GaIn3YN5 (R3m, #160); PET-OMat-S (machine-learned potential); lowest q = 0 optical phonon frequency ν_opt (minus sign if imaginary): 43.84 cm^-1; lattice thermal conductivity (κxx + κyy + κzz)/3 at 300 K: 28.57 W m-1 K-1; κ_lat ⊥ c at 300 K: 34.24 W m-1 K-1; average κL at 300 K (isotopically pure): 28.94 W m-1 K-1
NiIr4Si2 (R-3m, #166), +4.5% (0001) biaxial strain, out-of-plane dimension fixed; GGA-PBEsol (remark: without LO-TO splitting); top zone-centre optical mode: 352 cm^-1
calcium molybdate (P2/c, #13); G0W0+BSE; EB of the lowest-lying direct exciton: 1.534 eV; first bright exciton energy EX: 4.415 eV; index of refraction at 589 nm (excitons included): 1.981; vs experiment: CaMoO4 (powellite, tetragonal, I41/a): refractive index 1.974 (at 589 nm)
Re2SSeTe2 (P3m1); LDA; formation enthalpy: -0.02 eV atom⁻¹
BeZn4Se5 (R3m); PET-OMAD-S (machine-learned potential); K0: 64 GPa
B2 HfNi (Pm-3m); r²SCAN; atomic volume: 15.8 Å³/atom
FeTi4S4 (I4/m, #87); LDA (remark: doubtful: it includes the strain energy of another functional's geometry); formation enthalpy: -1.47 eV atom⁻¹
Bi2PbCd (I-42d, #122); LDA; DOS within ~0.4 eV of EF: 0.213 states/eV per atom; GH: 11.55 GPa; VRH-averaged elastic modulus E: 31.50 GPa; stiffness matrix element C11: 47.96 GPa; stiffness matrix element C12: 34.53 GPa; stiffness matrix element C13: 33.25 GPa